Simulation summary

Q: What does PBE give for a sheet of Bi2GeTe4?
A: The EA is 4.2 eV.

Task: estimate the LDA result for Mo3VS8 (Imm2) (+1.5% uniaxial strain along [001]).
Answer: DOS near E_F (about ±0.4 eV) 0.242 states/eV per atom, energy relative to the unstrained structure 2.581 meV/atom and longitudinal stress in uniaxial tension (+) or compression (−) 3.278 GPa

Q: What does HSE06@PBE give for GeO6Si2 (C2, monoclinic)?
A: The calculated direct band gap is 6.666 eV.

Q: What does r2SCAN give for LuAlHfO5 (Amm2)?
A: The cell parameter a is 10.44 angstrom, the unit-cell edge length b is 3.850 angstrom, the c lattice constant is 10.33 angstrom, the mass per unit volume is 7.368 g cm⁻³, the average nearest-neighbor distance is 1.977 angstrom and the d_min(O–first shell) is 1.846 angstrom.

Q: What does PET-OMat-S+D3(BJ) (machine-learned potential) give for chloromagnesite (Cl2Mg)?
A: The second-order elastic constant C44 is 8.35 GPa and the polycrystalline Poisson's ratio ν (Hill average) is 0.251.

Task: estimate the PET-OMat-S (machine-learned potential) result for NbNiO2S2 (Pm, monoclinic) (8 GPa).
Answer: atomic volume 14 Å³/atom

Task: estimate the LDA result for As2CdSn2 (R-3m, rhombohedral).
Answer: atomic volume 24 Å³/atom

Task: estimate the PBE result for C2SiW (P-4m2, tetragonal).
Answer: minimum optical phonon frequency ω_min at the Γ point (imaginary modes negative) 197.1 cm^-1

Task: estimate the LDA result for ilmenite-type MnO3Sn (remark: not the ground state).
Answer: largest on-site spin moment 4.062 μB

Task: estimate the MACE-MPA-0 (machine-learned potential) result for As2Ga3P (P3m1, trigonal) (uniaxially strained by -2% along [1-100]).
Answer: energy relative to the unstrained structure 2.792 meV/atom and longitudinal stress in uniaxial tension (+) or compression (−) -1.951 GPa

Task: estimate the optB88-vdW result for AgLiNb2O6 (R3, rhombohedral) (at the lattice parameters of NaLiNb2O6) (remark: doubtful).
Answer: harmonic mean of the directional hole effective masses 2.020 m₀

Q: What does PBE give for NbO3Sr (Imma, orthorhombic) (remark: doubtful: it includes the strain energy of another functional's geometry)?
A: The total energy with respect to the Pm-3m structure is -7.92 meV/atom.

Task: estimate the PBE+D3(BJ) result for In3As2Sb (P3m1).
Answer: atomic volume 30 Å³/atom

Q: What does PBE+D3(BJ) give for ordered MoS0.25Se1.25Te0.5 (P3m1, trigonal) (P3m1 site ordering, fraction of unlike pairs = 15%)?
A: The ΔE_f is -0.6 eV/atom.

Q: What does HSE06 give for MoSeTe (P-6m2, hexagonal) ((0001) biaxial strain, ε_∥ = +2.25%, ε_⊥ = 0)?
A: The calculated direct band gap is 1.297 eV.

Q: What does RPBE give for Hf2O7Sb2 (Fd-3m, cubic)?
A: The harmonic mean of the directional hole effective masses is 1.832 m₀.

Q: What does PBEsol give for In2Te5 (I4/m, tetragonal)?
A: The minimum optical phonon frequency ω_min at the Γ point (imaginary modes negative) is 39.26 cm^-1.

Q: What does PBEsol give for ordered ZnSnP1.5As0.5 (C2, monoclinic) ((010) in-plane biaxial strain of +2%)?
A: The atomic volume is 23 Å³/atom.

Task: estimate the PBE result for CoCuZr2 (Pm, monoclinic) ([001] axis strained by +1.5%, remaining dimensions unchanged).
Answer: DOS near E_F (about ±0.2 eV) 0.890 states/eV per atom and average v_F 2.270 10⁵ m/s

Q: What does PBEsol give for rhombohedral FOY ((0001) in-plane biaxial strain of -2.4%)?
A: The effective mass of electrons is 1.31 m₀.

Q: What does PBE give for LuPrSn6 (P4/mmm) (+0.8% biaxial strain in the (001) plane)?
A: The DOS near E_F (about ±0.2 eV) is 0.938 states/eV per atom, the spin polarization P close to the Fermi level is 44.91 %, the largest on-site spin moment is 2.105 μB, the energy relative to the unstrained structure is 0.292 meV/atom and the average in-plane normal stress (+ tensile, − compressive) is 0.401 GPa.

Task: estimate the PBE result for AlB2-type B2Ho.
Answer: cell parameter a 3.263 angstrom, c lattice constant 3.856 angstrom, mass per unit volume 8.712 g cm⁻³, average nearest-neighbor distance 2.154 angstrom, d_min(B–first shell) 1.884 angstrom and first-shell B bond distance (max.) 1.884 angstrom
Experiment gives B2Ho (P6/mmm) a = 3.281, c = 3.811 Å (hexagonal) and a density of 8.8 g/cm³ (AlB2 type, calculated from lattice constants).

Q: What does PBEsol give for Ge7Pb (P3m1, trigonal)?
A: The ΔE_f is 0.1 eV/atom.

Task: estimate the PBEsol result for Ge4S5Zn (I4/mmm, tetragonal) (2 GPa).
Answer: atomic volume 18 Å³/atom